First-principles data

Al2Cu in Immm, (001) surface, 8.3 Å film
functional: PW91
density of states within about 0.2 eV of the Fermi level: 0.272 states/eV per atom

(010) orthorhombic CoNiB2 surface in #38, thickness t = 4.4 Å
functional: DFT (LDA)
density of states within about 0.2 eV of the Fermi level: 0.664 states/eV per atom

beta′-CuZn
functional: PBE+D3(BJ)
density of states within about 0.2 eV of the Fermi level: 0.242 states/eV per atom
mean Fermi velocity: 13.61 10⁵ m/s

(101) alpha-WSi2 surface, thickness t = 14.8 Å
functional: DFT-PBEsol
density of states within about 0.2 eV of the Fermi level: 0.370 states/eV per atom

(010) orthorhombic TaWO4 surface in #65, thickness t = 3.6 Å
functional: DFT-PBE
remark: doubtful
density of states within about 0.2 eV of the Fermi level: 0.479 states/eV per atom

MnPt3, (111) film, approx. thickness 9 Å, Mo instead of the outermost Mn
functional: DFT-PBEsol
density of states within about 0.2 eV of the Fermi level: 0.793 states/eV per atom
spin polarisation near the Fermi level: 12.59 %
largest spin moment on one atom: 3.838 μB

(010) orthorhombic TaNbW2Si8 surface in #35, thickness t = 4.0 Å
functional: DFT-PBEsol
density of states within about 0.2 eV of the Fermi level: 0.915 states/eV per atom

(100) orthorhombic Mn2HgS3 surface in #44, thickness t = 6.1 Å
functional: DFT-PBE
density of states within about 0.2 eV of the Fermi level: 0.170 states/eV per atom
spin polarisation near the Fermi level: -31.70 %
largest spin moment on one atom: 4.173 μB

trigonal Pt2SSe2Te in #156, sheet, 2 monolayers
functional: PBE+D3(BJ)
density of states within about 0.2 eV of the Fermi level: 0.248 states/eV per atom

TiC, (001) film, approx. thickness 13 Å, Nb instead of the outermost Ti
functional: DFT-PBE
density of states within about 0.2 eV of the Fermi level: 0.237 states/eV per atom

(100) rutile WO2 surface, thickness t = 5.0 Å
functional: revPBE
density of states within about 0.2 eV of the Fermi level: 0.540 states/eV per atom

(111) fcc Au surface, thickness t = 11.7 Å
functional: DFT (LDA)
density of states within about 0.2 eV of the Fermi level: 0.304 states/eV per atom

hcp Ru in P63/mmc
functional: DFT-PBEsol
density of states within about 0.2 eV of the Fermi level: 0.828 states/eV per atom

zinc-blende GaBi in F-43m
functional: revPBE
density of states within about 0.2 eV of the Fermi level: 0.085 states/eV per atom

(100) tetragonal RuPdNiSi6 surface in #107, thickness t = 7.8 Å
functional: DFT-PBE
density of states within about 0.2 eV of the Fermi level: 0.279 states/eV per atom

trigonal NbSSe in #164, sheet, 1L nanosheet
functional: PBE+D3(BJ)
density of states within about 0.2 eV of the Fermi level: 0.906 states/eV per atom

(110) cubic W surface in #229, thickness t = 4.5 Å
functional: DFT (LDA)
density of states within about 0.2 eV of the Fermi level: 0.984 states/eV per atom

1T-PtSe2 in #164, sheet, 3 monolayers
functional: PBE+D3(BJ)
remark: doubtful
density of states within about 0.2 eV of the Fermi level: 0.173 states/eV per atom

NiSb2 in Pnnm
functional: DFT-PBE
density of states within about 0.2 eV of the Fermi level: 0.431 states/eV per atom

(110) monoclinic Nb2WMo2 surface in #12, thickness t = 8.5 Å
functional: DFT-PBEsol
density of states within about 0.2 eV of the Fermi level: 0.821 states/eV per atom

CdAg in P-6m2, (11-20) surface, 10.5 Å film
functional: PBE+D3
remark: doubtful
density of states within about 0.2 eV of the Fermi level: 0.340 states/eV per atom

(110) L10 FePt surface, thickness t = 9.5 Å
functional: LDA (VWN)
density of states within about 0.2 eV of the Fermi level: 0.948 states/eV per atom
largest spin moment on one atom: 3.054 μB

(11-20) hexagonal HfVN2 surface in #187, thickness t = 5.9 Å
functional: DFT-PBE
density of states within about 0.2 eV of the Fermi level: 0.737 states/eV per atom

(110) cubic NbMo surface in #221, thickness t = 13.7 Å
functional: DFT-PBE
density of states within about 0.2 eV of the Fermi level: 0.827 states/eV per atom

VIr3 in I4/mmm, (100) surface, 9.5 Å film
functional: DFT-PBEsol
density of states within about 0.2 eV of the Fermi level: 1.048 states/eV per atom

VNi2, (001) film, about 8 Å thick, with Ag for the outermost Ni
functional: DFT-PBEsol
density of states within about 0.2 eV of the Fermi level: 0.861 states/eV per atom

alpha-Ti in P63/mmc, (11-20) surface, 7.2 Å film
functional: DFT-PBEsol
remark: doubtful
density of states within about 0.2 eV of the Fermi level: 1.084 states/eV per atom

HfZrN2 in Pmmn, (001) surface, 11.0 Å film
functional: DFT-PBE
density of states within about 0.2 eV of the Fermi level: 0.358 states/eV per atom

(0001) rhombohedral Pt2Bi3Sb surface in #148, thickness t = 7.9 Å
functional: DFT-PBEsol
density of states within about 0.2 eV of the Fermi level: 0.487 states/eV per atom

L21 TiCo2Sn
functional: DFT (LDA)
remark: doubtful
density of states within about 0.2 eV of the Fermi level: 0.341 states/eV per atom

orthorhombic RuNi3 in #59
functional: DFT-PBE
density of states within about 0.2 eV of the Fermi level: 1.803 states/eV per atom

(001) orthorhombic NbPS surface in #71, thickness t = 18.0 Å
functional: DFT-r2SCAN
density of states within about 0.2 eV of the Fermi level: 0.362 states/eV per atom